Simulation summary

We ran r²SCAN on MnAg2O3 (Cmc2_1, no. 36) and found that its net magnetic moment is 0.50 μB per atom.
When a 2D form of MnSb2F12 is calculated with r²SCAN, the net magnetic moment is 0.33 μB per atom.
When ZnCoO2 (P3m1, no. 156) (spins ferromagnetic) is calculated with PBE+U, the net magnetic moment is 0.75 μB per atom.
When HfTi2CrN4 (P2/m, no. 10) is calculated with LDA, the net magnetic moment is 0.13 μB per atom.
When Cu3NbLi4O8 (C2/m, no. 12) is calculated with PBE+U, the net magnetic moment is 0.22 μB per atom.
We ran LDA on vanadium(IV) oxide(B) (+2.25% shear strain between [010] and [100]) and found that its net magnetic moment is 0.33 μB per atom.
When Fe (Fm-3m) is calculated with LDA (remark: doubtful), the net magnetic moment is 0.00 μB per atom. In the lab, Fe (phase not stated) shows a saturation moment per atom of 2.2 μB (300 K, bulk value).
When CaFe2Nb2O9 (Cmc21) is calculated with PBE+U, the net magnetic moment is 0.00 μB per atom.